Computed values

crystal; theory; remark; energy of a form that breaks surface bonds, relative to the lowest intact form [eV]
Nb_3 on the Ru(0001) surface with θ_H = 1 ML in fcc hollows; r2SCAN+rVV10; "this method missed its lab check; reactions weren't searched for, so a lower one may exist"; -3.80
adsorbed Re cluster of size n = 2 on an isolated MoS2 monolayer with a 1/16 fraction of S vacancies in its top S plane; r2SCAN+rVV10; "this method missed its lab check; reactions weren't searched for, so a lower one may exist"; -0.69
Ru 5-atom cluster supported on TiN(111) with a complete NH layer occupying the next layer of N sites; r2SCAN+rVV10; "an idealized termination; this method missed its lab check; reactions weren't searched for, so a lower one may exist"; -3.69
a 6-atom Cu cluster on Si0.5Ge0.5(100)-(2×1), with one H on each dimer atom; r2SCAN+rVV10; "this method missed its lab check; reactions weren't searched for, so a lower one may exist"; -2.33
Pd6 cluster on Al(111); r2SCAN+rVV10; "this method missed its lab check; reactions weren't searched for, so a lower one may exist"; -1.79
supported Nb_4 cluster on NH2- and NH-covered β-Si3N4(10-10) (4.5 and 4.5 per nm², respectively); r2SCAN+rVV10; "this method missed its lab check; reactions weren't searched for, so a lower one may exist"; -1.78